| crystal | system | method | remark | selenium binding energy (positive when bound, relative to the free atom) for a charge-conserving reaction at q = +2 [eV] | E_bind of Se (isolated-atom reference, positive = stable against loss of the atom), EF at mid-gap of amorphous InGaZnO₄ [eV] | E_bind of Se (isolated-atom reference, positive = stable against loss of the atom), EF at the amorphous InGaZnO₄ CBM [eV] |
|---|---|---|---|---|---|---|
| oxygen-vacancy–selenium complex near the interface of an amorphous SiO₂ film on amorphous InGaZnO₄ | 0.8 angstroms inside the InGaZnO₄ (amorphous) from interface 1 | r²SCAN | one site in one model; a lower structure may be missing; not checked against measurements | 1.66 | 1.66 | 2.63 |